Computed values

At the HSE06 level, cubic CdIr7 (space group Fm-3m, No. 225) (remark: doubtful) shows a density of states within about 0.2 eV of the Fermi level of 0.538 states/eV per atom.
At the HSE06 level, tetragonal TaZnN2 (space group I4_1/amd, No. 141) shows a density of states within about 0.2 eV of the Fermi level of 0.163 states/eV per atom.
According to WC, cubic Cu2AgTa (space group Fm-3m, No. 225) has a density of states within about 0.2 eV of the Fermi level of 0.390 states/eV per atom and a mean Fermi velocity of 4.526 10⁵ m/s.
According to LDA, orthorhombic InTi3O (space group Cmmm, No. 65) has a density of states within about 0.2 eV of the Fermi level of 0.702 states/eV per atom.
At the PBEsol level, trigonal In2Pd2MgBa (space group P-3m1, No. 164) shows a density of states within about 0.2 eV of the Fermi level of 0.526 states/eV per atom.
At the HSE06 level, tetragonal Al2PtTi (space group P4/mmm, No. 123) (at the lattice parameters of TiCuAl2) shows a density of states within about 0.2 eV of the Fermi level of 0.318 states/eV per atom and a mean Fermi velocity of 7.446 10⁵ m/s.
At the r²SCAN level, cubic PdCu4La (space group F-43m, No. 216) shows a density of states within about 0.2 eV of the Fermi level of 0.559 states/eV per atom, a Drude plasma energy (mean over directions) of 4.157 eV and a resistivity times mean free path, ρλ (mean over directions) of 12.62 10⁻¹⁶ Ω m².
At the MS-PBEl level, monoclinic Al3GaN3As (space group Pm, No. 6) (+1.6% strain applied along the [100] axis) shows a density of states within about 0.2 eV of the Fermi level of 0.068 states/eV per atom, an energy relative to the unstrained cell of 2.661 meV/atom and a uniaxial stress, positive in tension of 3.956 GPa.
At the OFR2 level, tetragonal MgAuCa2 (space group P4/mmm, No. 123) (at the lattice parameters of Ca2AuAg) shows a density of states within about 0.2 eV of the Fermi level of 0.756 states/eV per atom and a mean Fermi velocity of 4.967 10⁵ m/s.
At the SCAN level, tetragonal GaCuZr4 (space group I422, No. 97) shows a density of states within about 0.2 eV of the Fermi level of 0.988 states/eV per atom.
At the r²SCAN level, tetragonal Co3Ru3NbTa (space group P4mm, No. 99) shows a density of states within about 0.2 eV of the Fermi level of 1.001 states/eV per atom.
At the MS2 level, NiCuSb2 (space group P-3m1) shows a density of states within about 0.2 eV of the Fermi level of 0.371 states/eV per atom and a mean Fermi velocity of 7.516 10⁵ m/s.
According to r2SCAN+SOC, CsCl-type cobalt monosilicide (-0.75% (001) biaxial strain) (remark: doubtful: the average over energy may be far from the value at the Fermi level itself, and can even change the other way) has a density of states within about 0.2 eV of the Fermi level of 0.527 states/eV per atom.
At the optB88-vdW level, orthorhombic Pb3SnC2Ge2 (space group Pmm2, No. 25) (-1.6% (001) biaxial strain) shows a density of states within about 0.2 eV of the Fermi level of 0.288 states/eV per atom.
According to LDA, CuNiO2 (space group C2/m) (-1% biaxial strain in the (001) plane) has a density of states within about 0.2 eV of the Fermi level of 0.368 states/eV per atom, a mean Fermi velocity of 2.360 10⁵ m/s, a spin polarisation near the Fermi level of 51.71 % and a largest spin moment on one atom of 0.991 μB.
According to HSE06, TiV2C2 (space group R-3m) has a density of states within about 0.2 eV of the Fermi level of 0.224 states/eV per atom.
According to LDA, tetragonal PtPd2Ta (space group P4/mmm, No. 123) has a density of states within about 0.2 eV of the Fermi level of 1.412 states/eV per atom, a mean Fermi velocity of 2.324 10⁵ m/s, a shear modulus (Hill average) of 81.60 GPa, a Young's modulus (Hill average) of 223.2 GPa, an elastic constant C11 of 384.0 GPa and an elastic constant C12 of 247.6 GPa.
At the HSE06 level, HfNbBN (space group R3m) (on the lattice of HfNbCN) shows a density of states within about 0.2 eV of the Fermi level of 0.286 states/eV per atom and a mean Fermi velocity of 7.043 10⁵ m/s.
At the HSE06 level, trigonal SrAl2SiSn (space group P3m1, No. 156) shows a density of states within about 0.2 eV of the Fermi level of 0.125 states/eV per atom.
At the PBEsol level, PtNi5 (space group P-6m2) (+1.5% biaxial strain in the (0001) plane, other dimensions held) shows a density of states within about 0.2 eV of the Fermi level of 2.039 states/eV per atom, a spin polarisation near the Fermi level of -81.75 %, a largest spin moment on one atom of 0.746 μB, an energy relative to the unstrained cell of 8.253 meV/atom and a mean in-plane stress, positive in tension of 7.425 GPa.
According to SG4, orthorhombic Sn5Ge2Si3 (space group Imm2, No. 44) has a density of states within about 0.2 eV of the Fermi level of 0.123 states/eV per atom.
At the WC level, orthorhombic BiCu2Ag (space group Pmmn, No. 59) shows a density of states within about 0.2 eV of the Fermi level of 0.349 states/eV per atom.
At the rMS-RPBEl level, orthorhombic Mo5Ta (space group Cmmm, No. 65) (-1% (001) biaxial strain) shows a density of states within about 0.2 eV of the Fermi level of 0.484 states/eV per atom.
At the HSE06 level, hexagonal Cu2Ni3Y (space group P6/mmm, No. 191) (+1.5% (0001) biaxial strain) shows a density of states within about 0.2 eV of the Fermi level of 0.406 states/eV per atom, an energy relative to the unstrained cell of 4.678 meV/atom and a mean in-plane stress, positive in tension of 3.479 GPa.